Calculated properties

Formula	Space group	System	Theory	Remark	Defect formation energy [eV]
RhZn<sub>7</sub>	Fm-3m	neutral Rh-on-Zn antisite defect (RhZn) (next to 12 Zn), 32-atom simulation cell, Rh-rich chemical potentials	GGA-PBEsol	-	-1.31
Ca<sub>3</sub>Mg<sub>3</sub>In<sub>2</sub>	P-62m	neutral vacancy on the In sublattice (VIn), relative to the pure elements, supercell of 24 atoms	rev-vdW-DF2	doubtful: it includes the strain energy of another functional's geometry	1.32
HfNiGe	F-43m	neutral vacancy on the Ge sublattice (VGe), relative to the pure elements, supercell of 24 atoms	LDA	doubtful: it includes the strain energy of another functional's geometry	4.81
TiMnO<sub>4</sub>	P2/c	neutral Mn-on-Ti antisite defect (MnTi), relative to the pure elements, supercell of 24 atoms	LDA	not the ground state; doubtful: it includes the strain energy of another functional's geometry	4.79
Ru2CoAl3	P4/mmm	neutral Al vacancy (8-fold site), 24-atom cell, from the pure elements	HSE	doubtful: it includes the strain energy of another functional's geometry	5.51
Cs<sub>2</sub>SnCl<sub>4</sub>Br<sub>2</sub>	I4/mmm	neutral interstitial Cu (Cu<sub>i</sub>), relative to the pure elements, supercell of 36 atoms	GGA-PBEsol	-	1.17
K<sub>4</sub>Ta<sub>3</sub>BiO<sub>12</sub>	Im-3m	neutral vacancy on the Ta sublattice (VTa), relative to the pure elements, supercell of 40 atoms	GGA-PBEsol	-	18.12
Ti<sub>4</sub>MnCu	P4/mmm	neutral vacancy on the Ti sublattice (VTi) (13-fold site), relative to the pure elements, supercell of 24 atoms	r²SCAN	-	2.46
In3AlAs4	R3m	neutral As interstitial, 48-atom cell, from the pure elements	TM	doubtful: it includes the strain energy of another functional's geometry	1.83
MoGeO<sub>4</sub>	I4<sub>1</sub>md	neutral vacancy on the Ge sublattice (VGe), relative to the pure elements, supercell of 24 atoms	r²SCAN	-	2.57
ScAl2	Cmmm	neutral Al interstitial, 72-atom cell, Al-rich	GGA-PBEsol	-	2.48
Sr<sub>5</sub>Cu<sub>3</sub>	Fmmm	neutral vacancy on the Sr sublattice (VSr) (4-fold site), 32-atom simulation cell, Cu-rich chemical potentials	r²SCAN+SOC	doubtful: it includes the strain energy of another functional's geometry	0.44
YHf5N6	C2/m	neutral N interstitial, 36-atom cell, from the pure elements	PET-OMAD-S (machine-learned potential)	-	3.07
Ca3Pd8Au	Cm	neutral Ca vacancy (next to 3 Au, 1 Ca and 12 Pd), 36-atom cell, from the pure elements	r²SCAN	-	3.92
InAlPAs	P-4m2	neutral As-on-P antisite defect (AsP), relative to the pure elements, supercell of 32 atoms	r²SCAN	-	0.10
SrYPt<sub>2</sub>Ga<sub>2</sub>	C2/m	neutral vacancy on the Pt sublattice (VPt), relative to the pure elements, supercell of 24 atoms	r²SCAN+SOC	doubtful: it includes the strain energy of another functional's geometry	2.63
La<sub>3</sub>PdAl<sub>3</sub>Si<sub>2</sub>	P31m	neutral interstitial N (N<sub>i</sub>), relative to the pure elements, supercell of 27 atoms	r²SCAN+SOC	-	-1.81
GaAl3Sb4	P3m1	neutral Sb-on-Ga antisite, 32-atom cell, from the pure elements	vdW-DF2	doubtful: it includes the strain energy of another functional's geometry	1.95
In8P5As2Sb	Amm2	neutral P vacancy (site 1 of 2), 32-atom cell, from the pure elements	HSE	doubtful: it includes the strain energy of another functional's geometry	3.06
Zr<sub>6</sub>RuBi<sub>2</sub>	P31m	neutral vacancy on the Bi sublattice (VBi), relative to the pure elements, supercell of 27 atoms	GGA-PBEsol	-	3.53
AgCu<sub>2</sub>	Fd-3m	neutral vacancy on the Ag sublattice (VAg), 24-atom simulation cell, Ag-rich chemical potentials	PET-OMat-S (machine-learned potential)	-	1.23
LaSc<sub>2</sub>Ga<sub>2</sub>	I4/mmm	neutral vacancy on the Sc sublattice (VSc), relative to the pure elements, supercell of 25 atoms	MACE-MPA-0 (machine-learned potential)	-	1.53
Ca<sub>3</sub>Mg<sub>2</sub>Au<sub>3</sub>	P6<sub>3</sub>/mcm	neutral Mg-on-Ca antisite defect (MgCa), relative to the pure elements, supercell of 32 atoms	r²SCAN-L	doubtful: it includes the strain energy of another functional's geometry	0.54
NaBa<sub>3</sub>SbO<sub>6</sub>	R-3c	neutral Na-on-Ba antisite defect (NaBa), relative to the pure elements, supercell of 44 atoms	GGA-PBEsol	-	4.48